Relaxed structures from a DFT study of H at the Σ5 (210)[001] symmetric tilt grain boundary in fcc Al

They can include metastable forms and reference structures, such as a clean host or a free molecule. Learned potentials proposed many of the starting structures, and made any amorphous part.

A slab (Al160H), relaxed in r2SCAN with the first 25 atoms held:
161
Lattice="9.9866 4.4662 0 0 8.9323 0 0 0 40.95" pbc="T T F"
Al 3.992 1.818 18.054
Al 1.994 6.284 18.054
Al 5.989 6.284 18.054
Al 9.984 6.283 18.054
Al 7.986 10.75 18.054
Al 1.994 3.62 18.771
Al 5.989 3.62 18.771
Al 3.992 8.086 18.771
Al 7.986 8.086 18.771
Al 9.984 12.552 18.771
Al 1.994 0.985 20.053
Al 3.992 5.451 20.053
Al 7.986 5.451 20.053
Al 5.989 9.917 20.053
Al 9.984 9.917 20.053
Al 1.994 3.634 21.32
Al 5.989 3.634 21.32
Al 3.992 8.1 21.32
Al 7.986 8.1 21.32
Al 9.984 12.566 21.32
Al 3.992 1.835 22.014
Al 1.994 6.3 22.014
Al 5.989 6.3 22.014
Al 9.984 6.3 22.014
Al 7.986 10.767 22.014
Al 0.002 0.95 6.48
Al 2 5.415 6.48
Al 5.994 5.417 6.48
Al 3.996 9.881 6.48
Al 7.99 9.882 6.479
Al 2.002 2.743 7.157
Al 5.997 2.743 7.158
Al 0.005 7.208 7.157
Al 3.999 7.209 7.159
Al 7.994 7.209 7.155
Al 0.001 4.497 8.163
Al 3.996 4.497 8.165
Al 7.99 4.498 8.163
Al 1.998 8.963 8.164
Al 5.993 8.963 8.164
Al 0.001 1.829 9.059
Al 3.995 1.829 9.059
Al 1.999 6.295 9.059
Al 5.993 6.295 9.059
Al 7.99 10.762 9.059
Al 1.998 3.569 9.947
Al 5.992 3.568 9.946
Al 0 8.035 9.946
Al 3.994 8.034 9.947
Al 7.989 8.034 9.946
Al 0.001 5.351 10.845
Al 3.997 5.35 10.845
Al 7.991 5.351 10.845
Al 1.999 9.816 10.844
Al 5.994 9.816 10.844
Al 0.002 2.671 11.735
Al 3.998 2.672 11.735
Al 2 7.139 11.736
Al 5.993 7.138 11.735
Al 7.991 11.605 11.734
Al 1.998 4.464 12.634
Al 5.991 4.463 12.633
Al 0 8.929 12.632
Al 3.994 8.93 12.634
Al 7.988 8.929 12.633
Al 1.994 1.794 13.538
Al 3.991 6.261 13.538
Al 7.985 6.261 13.538
Al 5.989 10.727 13.538
Al 9.982 10.727 13.537
Al 3.992 3.595 14.439
Al 7.986 3.595 14.436
Al 1.995 8.061 14.437
Al 5.989 8.061 14.438
Al 9.984 8.061 14.438
Al 1.995 5.39 15.328
Al 5.989 5.389 15.328
Al 9.984 5.39 15.328
Al 3.992 9.855 15.328
Al 7.986 9.857 15.328
Al 1.996 2.698 16.188
Al 5.991 2.697 16.187
Al 3.993 7.163 16.186
Al 7.987 7.164 16.188
Al 9.985 11.63 16.186
Al 3.991 4.516 17.13
Al 7.986 4.514 17.13
Al 1.995 8.981 17.13
Al 5.989 8.982 17.129
Al 9.983 8.982 17.129
Al 3.992 4.534 22.956
Al 7.986 4.534 22.956
Al 1.994 9.001 22.956
Al 5.988 9 22.956
Al 9.983 9 22.958
Al 1.996 2.712 23.893
Al 5.989 2.714 23.894
Al 3.99 7.181 23.894
Al 7.984 7.178 23.894
Al 9.983 11.647 23.896
Al 1.989 5.411 24.754
Al 5.984 5.408 24.753
Al 9.979 5.41 24.757
Al 3.987 9.874 24.753
Al 7.982 9.877 24.754
Al 9.981 8.086 25.65
Al 3.988 3.618 25.651
Al 7.983 3.62 25.653
Al 1.991 8.087 25.651
Al 5.988 8.085 25.651
Al 1.993 1.819 26.545
Al 3.993 6.283 26.543
Al 7.988 6.285 26.546
Al 5.989 10.749 26.542
Al 9.984 10.749 26.548
Al 1.991 4.488 27.44
Al 5.986 4.492 27.432
Al 9.98 4.495 27.443
Al 3.986 8.959 27.431
Al 7.983 8.955 27.44
Al 3.986 2.695 28.338
Al 1.993 7.165 28.337
Al 5.988 7.162 28.338
Al 7.983 11.63 28.337
Al 9.982 7.17 28.353
Al 1.99 0.906 29.238
Al 3.989 5.367 29.23
Al 7.982 5.373 29.237
Al 5.982 9.833 29.229
Al 9.979 9.827 29.245
Al 1.994 3.584 30.139
Al 5.985 3.574 30.116
Al 3.986 8.041 30.116
Al 7.979 8.049 30.137
Al 9.98 12.513 30.131
Al 3.982 1.79 31.022
Al 1.98 6.258 31.019
Al 5.983 6.258 31.02
Al 9.976 6.272 31.033
Al 7.985 10.725 31.019
Al 3.981 4.515 31.906
Al 7.97 4.513 31.903
Al 1.993 8.978 31.904
Al 5.981 8.98 31.904
Al 9.973 8.994 31.965
Al 1.984 2.709 32.836
Al 5.962 2.733 32.786
Al 3.999 7.199 32.784
Al 7.979 7.176 32.837
Al 9.975 11.64 32.816
Al 2.032 5.447 33.748
Al 9.973 5.372 33.749
Al 7.927 9.914 33.745
Al 5.973 5.436 33.808
Al 3.985 9.903 33.813
Al 3.983 3.644 34.497
Al 7.956 3.624 34.488
Al 9.978 8.009 34.54
Al 2.009 8.09 34.487
Al 5.98 8.109 34.494
H 9.972 8.212 36.119

A slab (Al160H), relaxed in r2SCAN with the first 25 atoms held:
161
Lattice="9.9866 4.4662 0 0 8.9323 0 0 0 40.95" pbc="T T F"
Al 3.992 1.818 18.054
Al 1.994 6.284 18.054
Al 5.989 6.284 18.054
Al 9.984 6.283 18.054
Al 7.986 10.75 18.054
Al 1.994 3.62 18.771
Al 5.989 3.62 18.771
Al 3.992 8.086 18.771
Al 7.986 8.086 18.771
Al 9.984 12.552 18.771
Al 1.994 0.985 20.053
Al 3.992 5.451 20.053
Al 7.986 5.451 20.053
Al 5.989 9.917 20.053
Al 9.984 9.917 20.053
Al 1.994 3.634 21.32
Al 5.989 3.634 21.32
Al 3.992 8.1 21.32
Al 7.986 8.1 21.32
Al 9.984 12.566 21.32
Al 3.992 1.835 22.014
Al 1.994 6.3 22.014
Al 5.989 6.3 22.014
Al 9.984 6.3 22.014
Al 7.986 10.767 22.014
H 0.967 2.021 5.715
Al 2.014 5.408 6.476
Al 6.001 5.401 6.482
Al 9.947 5.371 6.53
Al 4.037 9.871 6.494
Al 7.982 9.868 6.482
Al 2.012 2.726 7.093
Al 0.003 7.188 7.143
Al 6.004 2.74 7.168
Al 4.01 7.196 7.164
Al 7.956 7.206 7.201
Al 0.011 4.486 8.151
Al 3.996 4.487 8.17
Al 7.953 4.479 8.191
Al 2.009 8.962 8.159
Al 5.986 8.964 8.182
Al 0.017 1.841 9.042
Al 2.004 6.292 9.05
Al 4.002 1.832 9.072
Al 5.987 6.289 9.065
Al 7.986 10.744 9.062
Al 2.005 3.57 9.945
Al 3.999 8.033 9.95
Al 9.985 12.507 9.921
Al 5.996 3.567 9.965
Al 8 8.029 9.953
Al 0.004 5.354 10.833
Al 7.987 5.359 10.849
Al 2 9.821 10.836
Al 3.997 5.352 10.851
Al 5.995 9.815 10.851
Al 0.004 2.677 11.737
Al 3.996 2.672 11.746
Al 1.998 7.146 11.725
Al 5.992 7.141 11.74
Al 7.991 11.608 11.727
Al -0.001 0.008 12.62
Al 1.997 4.467 12.628
Al 5.993 4.466 12.638
Al 3.991 8.93 12.638
Al 7.99 8.936 12.638
Al 1.996 1.797 13.539
Al 3.989 6.263 13.541
Al 7.987 6.266 13.541
Al 5.991 10.729 13.541
Al 9.985 10.736 13.527
Al 3.991 3.6 14.442
Al 7.989 3.599 14.436
Al 1.996 8.066 14.432
Al 5.99 8.063 14.441
Al 9.985 8.066 14.432
Al 1.994 5.393 15.324
Al 5.989 5.392 15.33
Al 9.984 5.392 15.327
Al 3.993 9.858 15.329
Al 7.989 9.859 15.327
Al 1.996 2.7 16.186
Al 5.992 2.7 16.187
Al -0.001 7.168 16.184
Al 3.993 7.165 16.186
Al 7.99 7.166 16.187
Al 3.99 4.515 17.133
Al 7.988 4.516 17.13
Al 1.996 8.982 17.129
Al 5.991 8.984 17.129
Al 9.983 8.985 17.127
Al 3.991 4.532 22.957
Al 7.987 4.534 22.955
Al 1.996 9 22.955
Al 5.989 8.998 22.957
Al 9.983 8.999 22.956
Al 1.994 2.712 23.894
Al 5.99 2.712 23.893
Al 3.992 7.178 23.894
Al 7.987 7.178 23.893
Al 9.985 11.645 23.893
Al 1.989 5.407 24.753
Al 5.985 5.407 24.752
Al 9.979 5.407 24.752
Al 3.987 9.874 24.752
Al 7.983 9.873 24.754
Al 3.989 3.616 25.649
Al 7.984 3.616 25.649
Al 1.992 8.082 25.649
Al 5.987 8.082 25.65
Al 9.981 8.082 25.65
Al 1.995 1.813 26.544
Al 3.992 6.278 26.544
Al 7.987 6.279 26.544
Al 5.99 10.745 26.543
Al 9.985 10.745 26.544
Al 1.992 4.486 27.437
Al 5.986 4.486 27.437
Al 9.981 4.486 27.437
Al 3.989 8.952 27.437
Al 7.984 8.952 27.436
Al 3.99 2.691 28.34
Al 1.993 7.157 28.341
Al 5.988 7.157 28.341
Al 9.982 7.158 28.34
Al 7.984 11.623 28.341
Al 1.991 0.897 29.233
Al 3.989 5.362 29.233
Al 7.984 5.362 29.232
Al 5.986 9.829 29.232
Al 9.98 9.828 29.233
Al 1.992 3.575 30.127
Al 5.987 3.574 30.127
Al 3.989 8.04 30.127
Al 7.985 8.041 30.127
Al 9.981 12.507 30.127
Al 3.986 1.793 31.025
Al 1.988 6.259 31.026
Al 5.983 6.258 31.025
Al 9.978 6.259 31.026
Al 7.981 10.725 31.026
Al 3.985 4.52 31.913
Al 7.979 4.52 31.912
Al 1.988 8.986 31.912
Al 5.982 8.987 31.912
Al 9.977 8.986 31.913
Al 1.987 2.723 32.806
Al 5.981 2.723 32.805
Al 3.985 7.189 32.804
Al 7.979 7.189 32.804
Al 9.976 11.656 32.805
Al 1.987 5.433 33.813
Al 5.98 5.434 33.812
Al 9.975 5.434 33.812
Al 3.984 9.9 33.812
Al 7.978 9.9 33.811
Al 3.986 3.636 34.493
Al 7.98 3.637 34.491
Al 1.99 8.102 34.49
Al 5.984 8.103 34.491
Al 9.978 8.103 34.491

A slab (Al159H), relaxed in r2SCAN with the first 25 atoms held:
160
Lattice="9.9866 4.4662 0 0 8.9323 0 0 0 40.95" pbc="T T F"
Al 3.992 1.818 18.054
Al 1.994 6.284 18.054
Al 5.989 6.284 18.054
Al 9.984 6.283 18.054
Al 7.986 10.75 18.054
Al 1.994 3.62 18.771
Al 5.989 3.62 18.771
Al 3.992 8.086 18.771
Al 7.986 8.086 18.771
Al 9.984 12.552 18.771
Al 1.994 0.985 20.053
Al 3.992 5.451 20.053
Al 7.986 5.451 20.053
Al 5.989 9.917 20.053
Al 9.984 9.917 20.053
Al 1.994 3.634 21.32
Al 5.989 3.634 21.32
Al 3.992 8.1 21.32
Al 7.986 8.1 21.32
Al 9.984 12.566 21.32
Al 3.992 1.835 22.014
Al 1.994 6.3 22.014
Al 5.989 6.3 22.014
Al 9.984 6.3 22.014
Al 7.986 10.767 22.014
Al 2.015 5.401 6.489
Al 5.968 5.436 6.493
Al 7.951 9.821 6.485
Al 3.987 9.892 6.497
H 9.092 12.923 6.66
Al 5.999 2.744 7.168
Al 0.016 7.098 7.227
Al 3.987 7.22 7.167
Al 2.064 2.753 7.261
Al 7.921 7.223 7.284
Al 8.053 4.515 8.034
Al 0.009 4.453 8.161
Al 4.018 4.497 8.193
Al 1.992 8.973 8.154
Al 5.969 8.965 8.2
Al 0 1.811 8.948
Al 4.022 1.834 9.098
Al 2.018 6.266 9.079
Al 5.974 6.291 9.095
Al 7.987 10.763 9.059
Al 6.013 3.584 9.94
Al 3.979 8.035 9.948
Al 9.975 12.514 9.911
Al 1.995 3.557 9.979
Al 7.992 8.042 9.971
Al 0.002 5.356 10.838
Al 7.989 5.356 10.83
Al 1.997 9.821 10.84
Al 3.99 5.343 10.86
Al 5.994 9.817 10.859
Al 0.003 2.658 11.703
Al 4.006 2.679 11.746
Al 1.998 7.146 11.736
Al 7.995 11.613 11.725
Al 5.986 7.143 11.756
Al 1.992 4.469 12.643
Al 5.995 4.465 12.638
Al 9.984 4.473 12.621
Al 3.993 8.931 12.625
Al 7.996 8.931 12.638
Al 1.991 1.797 13.537
Al 3.987 6.265 13.541
Al 7.993 6.262 13.527
Al 5.993 10.73 13.545
Al 9.982 10.738 13.529
Al 3.992 3.6 14.441
Al 7.986 3.599 14.435
Al 1.993 8.067 14.44
Al 5.991 8.066 14.443
Al 9.981 8.061 14.426
Al 1.992 5.393 15.333
Al 5.994 5.394 15.327
Al 9.982 5.393 15.328
Al 3.994 9.858 15.326
Al 7.988 9.86 15.33
Al 1.994 2.699 16.186
Al 5.991 2.698 16.191
Al -0.001 7.166 16.186
Al 3.996 7.163 16.186
Al 7.988 7.166 16.185
Al 3.992 4.515 17.129
Al 7.986 4.516 17.129
Al 1.994 8.983 17.128
Al 5.988 8.982 17.13
Al 9.985 8.982 17.123
Al 3.991 4.532 22.957
Al 7.987 4.534 22.955
Al 1.995 9 22.954
Al 5.989 8.999 22.957
Al 9.984 8.999 22.956
Al 1.993 2.712 23.893
Al 5.989 2.712 23.894
Al 3.991 7.178 23.893
Al 7.986 7.178 23.893
Al 9.983 11.645 23.894
Al 1.989 5.408 24.753
Al 5.984 5.407 24.753
Al 9.978 5.408 24.752
Al 3.986 9.873 24.752
Al 7.981 9.873 24.753
Al 3.989 3.617 25.649
Al 7.983 3.617 25.649
Al 1.99 8.083 25.65
Al 5.986 8.083 25.65
Al 9.981 8.083 25.65
Al 1.994 1.814 26.543
Al 3.992 6.28 26.544
Al 7.986 6.28 26.544
Al 5.988 10.746 26.543
Al 9.984 10.746 26.544
Al 1.991 4.488 27.436
Al 5.984 4.487 27.438
Al 9.979 4.488 27.437
Al 3.988 8.953 27.436
Al 7.982 8.954 27.436
Al 3.989 2.693 28.34
Al 1.992 7.159 28.34
Al 5.986 7.158 28.341
Al 9.982 7.159 28.341
Al 7.983 11.625 28.34
Al 1.99 0.899 29.232
Al 3.987 5.365 29.233
Al 7.982 5.364 29.233
Al 5.984 9.831 29.233
Al 9.979 9.832 29.233
Al 1.99 3.577 30.127
Al 5.985 3.577 30.128
Al 3.987 8.043 30.128
Al 7.983 8.044 30.127
Al 9.98 12.51 30.128
Al 3.984 1.796 31.025
Al 1.987 6.262 31.025
Al 5.981 6.261 31.025
Al 9.977 6.262 31.026
Al 7.979 10.728 31.026
Al 3.983 4.523 31.913
Al 7.977 4.523 31.912
Al 1.985 8.989 31.914
Al 5.98 8.991 31.913
Al 9.975 8.99 31.913
Al 1.985 2.727 32.805
Al 5.979 2.726 32.806
Al 3.982 7.193 32.806
Al 7.976 7.192 32.804
Al 9.974 11.659 32.807
Al 1.985 5.438 33.812
Al 5.978 5.437 33.812
Al 9.973 5.437 33.812
Al 3.981 9.902 33.812
Al 7.975 9.903 33.812
Al 3.983 3.64 34.492
Al 7.976 3.642 34.491
Al 1.987 8.107 34.494
Al 5.982 8.106 34.492
Al 9.975 8.107 34.491

A slab (Al159), relaxed in r2SCAN with the first 25 atoms held:
159
Lattice="9.9866 4.4662 0 0 8.9323 0 0 0 40.95" pbc="T T F"
Al 3.992 1.817 18.054
Al 1.994 6.284 18.054
Al 5.989 6.284 18.054
Al 9.984 6.284 18.054
Al 7.987 10.75 18.054
Al 1.994 3.62 18.771
Al 5.989 3.62 18.771
Al 3.992 8.086 18.771
Al 7.987 8.086 18.771
Al 9.984 12.552 18.771
Al 1.994 0.985 20.053
Al 3.992 5.451 20.053
Al 7.987 5.451 20.053
Al 5.989 9.917 20.053
Al 9.984 9.917 20.053
Al 1.994 3.634 21.32
Al 5.989 3.634 21.32
Al 3.992 8.1 21.32
Al 7.987 8.1 21.32
Al 9.984 12.566 21.32
Al 3.992 1.834 22.014
Al 1.994 6.3 22.014
Al 5.989 6.3 22.014
Al 9.984 6.3 22.014
Al 7.987 10.767 22.014
Al 2.022 5.399 6.498
Al 5.995 5.432 6.499
Al 3.985 9.895 6.5
Al 7.962 9.868 6.493
Al 6.008 2.751 7.169
Al 0.002 7.122 7.242
Al 3.982 7.219 7.17
Al 2.06 2.759 7.264
Al 7.918 7.228 7.271
Al 8.039 4.505 8.104
Al 1.946 8.97 8.107
Al 4.018 4.502 8.195
Al 9.984 8.939 8.157
Al 5.965 8.97 8.194
Al 9.983 6.279 8.935
Al 4.01 1.835 9.094
Al 2.004 6.284 9.082
Al 5.973 6.296 9.093
Al 7.983 10.751 9.083
Al 6.01 3.577 9.939
Al 3.971 8.042 9.94
Al 9.984 12.514 9.944
Al 1.986 3.575 9.967
Al 7.993 8.043 9.969
Al 7.992 5.352 10.83
Al 1.997 9.822 10.83
Al 3.994 5.346 10.861
Al 5.991 9.812 10.859
Al 9.985 9.822 10.854
Al 0.002 2.658 11.7
Al 4.002 2.676 11.747
Al 1.997 7.144 11.744
Al 7.991 11.612 11.739
Al 5.984 7.144 11.752
Al 1.99 4.465 12.643
Al 5.995 4.466 12.63
Al 9.986 4.471 12.626
Al 3.989 8.928 12.629
Al 7.994 8.929 12.645
Al 1.989 1.793 13.533
Al 3.988 6.263 13.543
Al 7.989 6.264 13.529
Al 5.987 10.729 13.545
Al 9.982 10.733 13.539
Al 3.993 3.599 14.44
Al 7.986 3.597 14.438
Al 1.993 8.065 14.439
Al 5.987 8.064 14.445
Al 9.982 8.058 14.43
Al 1.994 5.393 15.335
Al 5.991 5.391 15.327
Al 9.984 5.393 15.331
Al 3.99 9.855 15.326
Al 7.988 9.856 15.334
Al 1.996 2.699 16.187
Al 5.987 2.697 16.191
Al 3.993 7.163 16.186
Al 7.985 7.164 16.186
Al 9.984 11.631 16.187
Al 3.992 4.514 17.13
Al 7.984 4.515 17.13
Al 1.997 8.982 17.128
Al 5.986 8.982 17.129
Al 9.985 8.98 17.123
Al 3.991 4.533 22.956
Al 7.986 4.534 22.955
Al 1.995 8.999 22.954
Al 5.99 8.998 22.957
Al 9.984 8.999 22.956
Al 1.994 2.712 23.894
Al 5.989 2.711 23.893
Al 3.991 7.178 23.894
Al 7.987 7.177 23.893
Al 9.984 11.644 23.893
Al 1.99 5.407 24.753
Al 5.984 5.407 24.752
Al 9.979 5.407 24.751
Al 3.986 9.873 24.752
Al 7.982 9.872 24.753
Al 3.99 3.616 25.649
Al 7.983 3.616 25.649
Al 1.991 8.081 25.649
Al 5.987 8.082 25.65
Al 9.982 8.081 25.65
Al 1.996 1.812 26.542
Al 3.993 6.279 26.544
Al 7.988 6.279 26.544
Al 5.989 10.745 26.543
Al 9.985 10.745 26.544
Al 1.992 4.486 27.436
Al 5.987 4.486 27.437
Al 9.98 4.487 27.436
Al 3.99 8.952 27.436
Al 7.984 8.953 27.436
Al 3.991 2.691 28.339
Al 1.993 7.158 28.34
Al 5.989 7.157 28.341
Al 9.983 7.158 28.34
Al 7.985 11.623 28.34
Al 1.992 0.898 29.232
Al 3.989 5.364 29.232
Al 7.985 5.364 29.232
Al 5.987 9.83 29.232
Al 9.982 9.83 29.232
Al 1.993 3.575 30.127
Al 5.988 3.576 30.126
Al 3.99 8.042 30.128
Al 7.986 8.043 30.126
Al 9.983 12.509 30.127
Al 3.987 1.795 31.025
Al 1.99 6.261 31.025
Al 5.984 6.26 31.024
Al 9.98 6.261 31.025
Al 7.982 10.727 31.025
Al 3.986 4.522 31.912
Al 7.98 4.522 31.911
Al 1.989 8.988 31.913
Al 5.984 8.989 31.911
Al 9.979 8.989 31.912
Al 1.989 2.726 32.805
Al 5.983 2.725 32.804
Al 3.986 7.192 32.805
Al 7.98 7.192 32.803
Al 9.978 11.659 32.805
Al 1.989 5.437 33.811
Al 5.982 5.435 33.81
Al 9.977 5.437 33.811
Al 3.985 9.902 33.811
Al 7.98 9.903 33.811
Al 3.989 3.639 34.491
Al 7.98 3.641 34.49
Al 1.991 8.107 34.492
Al 5.987 8.106 34.49
Al 9.98 8.107 34.49
